DFT (PBEsol) run on Ni1 Si1 [P6₃/mmc, hexagonal], from an initial WZ structure finished: mean density of states in a window of roughly ±0.2 eV centred on EF = 0.501 states/eV per atom, average band velocity magnitude at EF = 6.831 10⁵ m/s
PBE+D3(BJ) run on Na1 S2 [P6₃/mmc, hexagonal] finished: mean density of states in a window of roughly ±0.2 eV centred on EF = 0.801 states/eV per atom, energy relative to the I4̄2d phase = 814.0 meV per atom
DFT (PBEsol) run on N5 Sc3 Y2 [I4/mmm, tetragonal] finished: atomic volume = 12.5 A^3/atom
DFT (r2SCAN) run on Al4 S1 Se3, 2D form finished: formation energy = -0.87 eV/atom